DFT results

rock-salt BaO by DFT (r2SCAN) => incompressibility 76 GPa; vs experimental value: bulk modulus 70.7 GPa (298 K, adiabatic)
Mg3Al3Sb3SO2 [Cm] by SevenNet-l3i5 (machine-learned potential) => incompressibility 46 GPa